Simulation summary

## high-temperature tetragonal niobium oxyphosphate
PBEsol results
remark: doubtful
effective mass of electrons: 1.64 m_e

## Ta2WSi6 (space group C222), (001) surface, 6.6 Å film
PBEsol results
work function: 4.07 eV

## Ti3MoSi3Ge (space group Pmm2), Ga_Si (site 3 of 3), 16.7% Ga-doped, at a (001) biaxial strain of -2.4% (ordered structure's axes)
PBEsol results
mean density of states in a window of roughly ±0.4 eV centred on E_F: 0.643 states/eV per atom

## Si5Ge3 (space group P-43m)
PBE results
theoretical widest gap in the density of states around E_F: 0.529 eV
theoretical ε(lowest unoccupied) − ε(highest occupied): 0.529 eV

## Tc (space group Fm-3m), (001) surface, 15.5 Å film
LDA results
remark: doubtful: it includes the strain energy of another functional's geometry
surface energy per unit area: 3.48 J/m2

## Al3PAs2 (space group P3m1), (11-20) face, slab thickness = 4.0 Å
PBE results
ionisation energy: 5.92 eV

## LaBN2 (space group P-1), neutral B_i, 24-atom supercell
RPBE+D3 results
total spin moment per cell: 1 μB
highest spin moment of any atom: 0.179 μB

## PtPdGe2 (space group Pmn21), neutral Pd vacancy, 32-atom cell
PBEsol results
mean density of states in a window of roughly ±0.4 eV centred on E_F: 0.299 states/eV per atom